[RPBE ΔSCF on r2SCAN+rVV10 geometries] pristine iridium (111) substrate, N atom (bonded to 2 C and Hf; one of 2 alike) of intact adsorbed Hf(NEtMe)4, θ = 0.63 nm⁻² (remark: not checked against measurements): core-level N 1s binding-energy shift (relative to N bonded to 2 C and Hf in gaseous Hf(NEtMe)4, after adding the adsorbate-free surface's work function) = -0.06 eV
[r2SCAN+rVV10] methylated silica glass (SiCOH) with three Si atoms per methyl group (simulation cell Si30C10O55H30), reaction Si-O + H2S → Si-SH + H-O of one molecule with one Si-O bond, one scissile bond of 1.62 Å selected for a low-lying transition state, with 4 O around the target Si and 2 Si around the leaving O, whose other bond is at 122° to it (remark: barely checked against measurements; the glass is a bond-switching model; probably about 0.2 eV too low, to judge by coupled cluster on molecules): transition-state energy (relative to the free gas and the empty glass) = 1.15 eV, activation barrier (from the molecule's lowest state beside the bond) = 1.58 eV
[ωB97M-V/SMD//B3LYP-D4] breaking of the In-O bond in a cluster model of In2O3, In(OH)2(H2O)-OIn(OH)2(H2O), on reaction with HF in the aqueous phase, 1 M etchant, 3 more waters treated explicitly, bond from the metal to the incoming group forms first (remark: this method missed its lab check; includes the metal's uptake of water; the metal may hold too few waters; forms with a further bridge, which can be much lower, were left out): Gibbs energy of the reactant complex relative to the separated reactants (25 °C) = -75.3 kJ/mol, Gibbs energy of the first transition state relative to the separated reactants (In-F forms, 25 °C) = -44.8 kJ/mol, Gibbs energy of the second transition state relative to the separated reactants (In-O breaks, 25 °C) = -48.5 kJ/mol, Gibbs energy of the product complex relative to the separated reactants (25 °C) = -57.6 kJ/mol
[DFT-r2SCAN] interstitial O near the interface of amorphous Al2O3 on amorphous InGaZn4O7, 0.7 Å into the amorphous Al2O3 from interface 1, bonded to 1 Al + 3 Zn at charge +1, bonded to 1 Al + 1 Ga + 1 Zn at charge -2, Fermi level at the VBM of amorphous InGaZn4O7, against O2 molecules (remark: one site in one model; the defect moves or rebonds away from this site; not converged with the cell's size; its depth differs with its charge; not checked against measurements): formation energy (charge +1) = 1.06 eV
[DFT-r2SCAN] amorphous Ga-Zn oxide (Ga:Zn = 1:1), O atom (bonded to 2 Ga and 1 Zn; 3.20 Å from the defect) at an O vacancy (charge 0; the missing O was bonded to 2 Ga and 1 Zn; nearest metals Ga at 1.5 Å, Ga at 1.7 Å, Zn at 2.5 Å, Ga at 3.5 Å and Ga at 3.8 Å) (remark: not checked against measurements; a learned potential made the glass; with the core hole its sign may differ): initial-state O 1s binding-energy shift (relative to its element's mean in the defect-free film) = 0.10 eV, initial-state O 1s binding-energy shift (relative to the same atom without the defect) = -0.14 eV
[PBEsol on rescaled r2SCAN geometries] WC (tungsten carbide) (P-6m2), helium trapped by the tungsten vacancy, He neighbors: 6 C + 8 W, incl. vacancy formation energy, μ(He) from He(g), μ(W) from elemental W (remark: not checked against measurements): solution energy (without zero-point energy) = 8.07 eV, solution energy (with zero-point energy from r2SCAN) = 8.18 eV
[DFT-r2SCAN] P replacing Ru at the coincidence interface of RuAl(110) with O-terminated α-quartz SiO2(0001), most compressed Ru site substituted (one solute per 1.26 nm²), 10:6 commensurate cells, misorientation 0°, SiO2 strains 1.1% and -1% (remark: not checked against measurements; an idealized interface, with no sites tried inside the SiO2; the partner has distorted; may not be fully relaxed; the host has moments that may be an artifact; the interface was relaxed in a higher electronic state): segregation energy from a substitutional site in bulk RuAl (negative if bound) = -1.23 eV
[r2SCAN+rVV10] hydroxylated monoclinic ZrO2(001), with 7.5 bridging OH per nm², band of the bend of OH bonded to two Zr (mixed with the rock of CH3 bonded to Si; the lower in wavenumber of 2 such; 3 modes per cell) at the reacting site after the step O-H* + SiMe3(NMe2) → O-SiMe3* + HNMe2, 1.1 nm² cell (remark: such values missed their lab check in r2SCAN+rVV10; the product may have lower forms; less sure, as it couples to atoms that were held): harmonic wavenumber of the band's lowest mode = 614 cm-1, harmonic wavenumber of the band's highest mode = 676 cm-1, harmonic wavenumber (as seen by a field normal to the surface) = 642 cm-1, harmonic wavenumber (as seen by a field parallel to the surface) = 634 cm-1
[r2SCAN+rVV10//rev-vdW-DF2] C2H6 adsorbed on Al/Cu-terminated η2-CuAl(001) (axes b < c < a) (remark: the same calculation in rev-vdW-DF2 missed its lab check on binding energies): harmonic free energy of adsorption at 10 Pa (200 °C) = 0.69 eV, harmonic free energy of adsorption at 10 Pa (300 °C) = 0.87 eV, harmonic free energy of adsorption at 10 Pa (400 °C) = 1.05 eV
[DD-r2SCAN] InGaZnO4 (P2/m), Hf on In's site next to interstitial O, with its cations ordered, on the In site with 6 O neighbours at a mean 2.19 Å, net spin 1 μB at charge 0 and 0 μB at charge -1 (remark: one charge is never the lowest (negative U); such values missed their lab check): relaxation energy (charge 0, from the geometry of charge -1) = 1.46 eV, Huang Rhys factor (charge 0, from the geometry of charge -1) = 41, effective phonon energy (charge 0, along the 0/-1 configuration coordinate) = 32 meV, relaxation energy (charge -1, from the geometry of charge 0) = 1.79 eV, Huang Rhys factor (charge -1, from the geometry of charge 0) = 54, effective phonon energy (charge -1, along the 0/-1 configuration coordinate) = 31 meV
[DFT-HSE06] GaAs (gallium arsenide), vacancy-Be pair (V(Ga)–Be(Ga)), spin state with total moment 2 μB for defect charge -2 and 1 μB for defect charge -3 (remark: the pair isn't bound at some charges; such values missed their lab check): relaxation energy (charge -2, from the geometry of charge -3) = 0.13 eV, Huang Rhys factor (charge -2, from the geometry of charge -3) = 11, effective phonon energy (charge -2, along the -2/-3 configuration coordinate) = 11 meV, relaxation energy (charge -3, from the geometry of charge -2) = 0.22 eV, Huang Rhys factor (charge -3, from the geometry of charge -2) = 16, effective phonon energy (charge -3, along the -2/-3 configuration coordinate) = 13 meV
[rev-vdW-DF2] bare Au(111), ordered monolayer of the sulfonic acid C12H26O3S (R-SO3H → RSO3* + ½ H2, R = dodecyl), 3.43 molecules per nm², 1 per cell (remark: this kind of calculation missed its lab check; such changes were mostly too negative; without the herringbone reconstruction): change in work function on coating = 0.67 eV